* extra Ni atom in OSG (SiCOH) in which one quarter of the bridges are CH$_{2}$, net charge 0, mean of the cells: PBEsol on r²SCAN geometries (remark: not checked against measurements; the glass is a bond-switching model) barrier to migrate 10 Å from its lowest site 1.11 eV